Calculated properties

formula & symmetry & method & remark & result \\
\hline
orthorhombic Hf$_{6}$MnVN$_{2}$ & Amm2 & r2SCAN & - & average bond length from V to its 8 closest atoms 2.846 angstrom \\
orthorhombic Ta$_{4}$NbV$_{3}$W$_{4}$Mo$_{4}$ & Amm2 & r2SCAN & - & average bond length from V to its 8 closest atoms 2.721 angstrom \\
monoclinic NbV$_{7}$W$_{6}$ & Pm & PBEsol & - & average bond length from V to its 8 closest atoms 2.654 angstrom; average bond length from Nb to its 8 closest atoms 2.682 angstrom \\
orthorhombic Mn$_{2}$VCo$_{4}$Ga & Amm2 & r2SCAN & doubtful & average bond length from V to its 8 closest atoms 2.470 angstrom \\
V9Mo & C2/m & r2SCAN & - & average bond length from V to its 8 closest atoms 2.595 angstrom \\
monoclinic Ta$_{8}$VMo & Cm & r2SCAN & - & average bond length from V to its 8 closest atoms 2.800 angstrom; average bond length from Ta to its 8 closest atoms 2.829 angstrom \\